First-principles data

| Formula | Space group | System | Theory | Remark | Result |
|---|---|---|---|---|---|
| BeCd3S2Te2 | R3m | (11-20) surface, 6.3 Å film | HSE06 | - | IP 6.1 eV |
| Ba3ZrRu2O9 | No. 194 | - | r²SCAN-L | - | density of states within about 0.4 eV of the Fermi energy 0.491 states/eV per atom |
| Ti2Ni9Sb | P4/mmm | Pb substituting for Sb, 1 in 4 | HSE06 | - | density of states within about 0.4 eV of the Fermi energy 0.267 states/eV per atom |
| Mo12NiPtGa2 | No. 202 | - | r2SCAN | - | density of states within about 0.4 eV of the Fermi energy 0.689 states/eV per atom; energy of mixing ΔE_mix (reference states: Mo6PtGa and Mo6NiGa, both in space group Pm-3) -1.218 meV per atom |
| Hf2TiS5Se | No. 8 | 2D slab, 1 layer | PET-OMat-S+D3(BJ) (machine-learned potential) | - | cleavage energy 0.4 J/m^2 |
| Co2Al5 | P63/mmc | Cu substituting for Co (6-fold site), 1 in 8 | r2SCAN | - | substitution energy 1.2 eV |
| Rh2Al2Ge | No. 12 | - | OFR2 | - | density of states within about 0.4 eV of the Fermi energy 0.425 states/eV per atom |
| ordered LuTa0.5Nb0.5O4 | No. 3 | neutral v_Lu (site 2 of 2), 24-atom cell | DD-RSH-CAM | doubtful | calculated widest DOS gap near the Fermi level E_F 3.198 eV |
| Ag7Cu(110) slab | No. 123 | 4.0 Å film | PET-OMAD-S (machine-learned potential) | - | surface energy σ 1.2 J/m^2 |
| Ag3ZnIn8 | Pm-3m | - | PET-OMat-S (machine-learned potential) | - | bulk modulus B_0 39 GPa |
| Fe3Ni | No. 139 | Au_Fe (site 1 of 2), 1 in 27 | SOGGA | doubtful: it includes the strain energy of another functional's geometry | substitution energy 0.2 eV |
| CaO2 | No. 71 | - | MACE-MPA-0 (machine-learned potential) | - | atomic volume 13 A^3/atom |
| perovskite ZnGeO3 | No. 62 | Cu_Ge, 1 in 8 | vdW-DF-cx | - | net spin magnetisation per cell 1 Bohr magnetons; highest spin moment of any atom 0.380 Bohr magnetons |
| A15 Ta3Au | - | Sc_Ta, 16.7% Sc | PBEsol | - | density of states within about 0.4 eV of the Fermi energy 0.851 states/eV per atom |
| LiAlPb2O6 | R3 | neutral Pb vacancy (site 1 of 2), 40-atom cell | HSE06 | - | calculated widest DOS gap near the Fermi level E_F 1.475 eV; calculated highest occupied to lowest unoccupied eigenvalue gap 0.000 eV; net spin magnetisation per cell 4 Bohr magnetons; highest spin moment of any atom 0.666 Bohr magnetons |
| HfPd2Sn | - | thin (110)-oriented layer, about 9 Å thick | LDA | - | E_vac − E_F 4.5 eV |